Compound & Space group & Theory & Remark & Energy of mixing from BeZnGe2N4 and BeMgGe2N4 in the Ama2 structure [meV/atom] \\
\hline
Be2MgZnGe4N8 & Pm, No. 6 & PBE0 & doubtful: it includes the strain energy of another functional's geometry & 0.095 \\